First-principles data

With SevenNet-l3i5 (machine-learned potential), we obtain for the point defect V_{P}^{0} (site 1 of 2) in In7P2As4Sb in #160 (42-atom cell, from the pure elements) an energy of formation of 1.84 eV.
Calculations on the point defect Ni_{Ge}^{0} in Ni5GeS2 in #139 (32-atom cell, from the pure elements) with LDA (remark: doubtful: it includes the strain energy of another functional's geometry) yield an energy of formation of 1.94 eV.
With PBEsol, we obtain for the point defect As_{i}^{0} in Ca8As5P in #82 (28-atom cell, from the pure elements) an energy of formation of 0.28 eV.
With WC, we obtain for a neutral Sc vacancy (site 1 of 2) in Sc2S3 in C2/c (30-atom cell, Sc-rich) (remark: doubtful: it includes the strain energy of another functional's geometry) an energy of formation of 8.47 eV.
With PBEsol, we obtain for the point defect V_{Mg}^{0} in MgZn2Te3 in #36 (24-atom cell, from the pure elements) (remark: doubtful: it relaxed to a cell whose proportions differ from the given one's by over 8%) an energy of formation of 3.30 eV.
Calculations on the point defect V_{Se}^{0} (next to 1 Ta and 2 Zr) in a sheet of HfZrTa2Se8 (36-atom cell, from the pure elements) with r2SCAN+SOC (remark: doubtful: it includes the strain energy of another functional's geometry) yield an energy of formation of 2.58 eV.
With TM, we obtain for the point defect V_{Cu}^{0} (5-fold site) in Sr2AgCu3Sb4 in #115 (30-atom cell, from the pure elements) (remark: doubtful: it includes the strain energy of another functional's geometry) an energy of formation of 0.27 eV.
Calculations on the point defect In_{Pt}^{0} (next to 1 Hf, 3 In, 4 Pt and 3 Sc) in ScHfPt4In2 in #187 (32-atom cell, from the pure elements) with PET-MAD-S 1.6 (machine-learned potential) yield an energy of formation of 1.18 eV.
Calculations on the point defect V_{Bi}^{0} in K2AcBiSe4 in #10 (32-atom cell, from the pure elements) with r²SCAN yield an energy of formation of 5.01 eV.
With HSE06, we obtain for the point defect Te_{i}^{0} in Pb7S3Se3Te in #1 (28-atom cell, from the pure elements) an energy of formation of 2.18 eV.
With PET-MAD-S 1.6 (machine-learned potential), we obtain for the point defect V_{Y}^{0} (next to 4 Al and 3 Au) in Y4Au3Al in #25 (32-atom cell, from the pure elements) an energy of formation of 2.56 eV.
With LDA, we obtain for the point defect V_{S}^{0} (next to 3 Cd and 1 Mg) in Mg2Cd3HgS6 in #8 (36-atom cell, from the pure elements) (remark: doubtful: it includes the strain energy of another functional's geometry) an energy of formation of 3.17 eV.